formula  space group  method  mixing enthalpy with respect to Pm$\bar{3}$n Zr$_{3}$Au and Pm$\bar{3}$n Ta$_{3}$Au [meV atom⁻¹]
ZrTa$_{5}$Au$_{2}$  P$\bar{4}$m2  PBEsol  7.221